formula, space group, system, method, remark, enthalpy of formation [eV atom⁻¹]
Pt5Al7, Amm2, -, MACE-MPA-0 (machine-learned potential), -, -0.7
Ba4Hf3S10, I4/mmm, -, PET-MAD-S 1.6 (machine-learned potential), -, -2.2
Li2CrF4, C2/m, -, r2SCAN, -, -2.9
SnTiVN4, Cmc21, -, WC, doubtful: it includes the strain energy of another functional's geometry, -0.9
Fe5Tl, P4/mmm, -, r2SCAN, doubtful: it includes the strain energy of another functional's geometry, 0.3
Zr4VB3N2, R-3m, -, PBEsol, -, -1.1
SiTe2, P63/mmc, -, rVV10, -, 0.3
Ti2RuNiBi2, I-42d, -, MACE-MPA-0 (machine-learned potential), -, -0.2
calcium hafnium sulfide, R-3, -, MACE-MPA-0 (machine-learned potential), -, -1.8
VTiTaO6, P42nm, -, SOGGA, -, -2.8
Li3Y3Pd2PtSi3, Cm, Cm configuration, r2SCAN, doubtful: it includes the strain energy of another functional's geometry, -0.8
rock-salt neptunium monophosphide, -, -, MS-PBEl, -, -0.6
In2Al2PAs3, Cmmm, -, PET-MAD-S 1.6 (machine-learned potential), -, -0.1
Hf4WS4Se6, P3m1, -, r²SCAN+rVV10, -, -1.4
LaCoGe6, P4/mmm, -, r2SCAN, -, -0.1
La2MnO4, Fmmm, -, PBEsol, doubtful: it relaxed to a cell whose proportions differ from the given one's by over 8%, -2.9